PET-OMat-S (machine-learned potential) predicts that Ba2ZnAl in Imm2 has a volume per atom of 33.3 Å³ per atom.

PBEsol+DMFT gives Fe6Mn5Ni in Immm, No. 71 a largest long-lived d-shell local moment in the paramagnetic state of 1.051 μB, a largest equal-time local magnetic moment of any d shell of 2.306 μB and a quasiparticle mass enhancement 1/Z of 2.012.

r2SCAN meta-GGA gives MnP-type molybdenum monoarsenide in Pnma, No. 62 (-2% (001) biaxial strain) a longest Mo–neighbour distance in the first coordination sphere of 2.689 Å and an out-of-plane strain ε⊥ for the (001) orientation of 1.733 %.

WC gives dicalcium cuprate in Immm, No. 71 a D(E) averaged from about 0.2 eV below to about 0.2 eV above EF of 0.117 states/eV per atom.

r2SCAN+rVV10+SOC gives Au8Ge in I4/mmm a formation energy of 0.07 eV atom⁻¹.

r2SCAN meta-GGA gives Sc2TiC2 in C2/m, No. 12 a formation energy of -0.68 eV atom⁻¹.

r2SCAN meta-GGA gives In2Rh in I4/mcm, No. 140 a D(E) averaged from about 0.4 eV below to about 0.4 eV above EF of 0.474 states/eV per atom.

HSE06 hybrid DFT predicts that Ta2Ag in Fmmm, No. 69 (remark: doubtful: it includes the strain energy of another functional's geometry) has a formation energy of 0.15 eV atom⁻¹.